adsorbate-free Ru(0001) against model SiOCH (methylated a-SiO2, 2.8 Si-bound CH3 and 1.4 OH per square nanometre), initial uptake of bis(2,4-dimethylpentadienyl)ruthenium after the inhibitor bis(dimethylamino)dimethylsilane (100 Pa; a layer with a one-molecule gap in each cell wherever it stays, which leaves SiOCH with none), precursor partial pressure 10 Pa by transition-state theory on r2SCAN+rVV10 (no better than guessing on published processes) (remark: this method missed its lab check on sticking probabilities; first steps on ideal surfaces, not a film's selectivity; one patch of a glass that a learned potential made; the slab may have a lower form; this approach missed its lab check on selectivity; uptake on Ru(0001) may be too high; uptake on SiOCH may be too low) -> lg of the substrate-to-substrate uptake rate ratio, Ru(0001) divided by SiOCH, T = 150 °C 10.8, lg of the substrate-to-substrate uptake rate ratio, Ru(0001) divided by SiOCH, T = 250 °C 9.5, lg of the substrate-to-substrate uptake rate ratio, Ru(0001) divided by SiOCH, T = 350 °C 8.7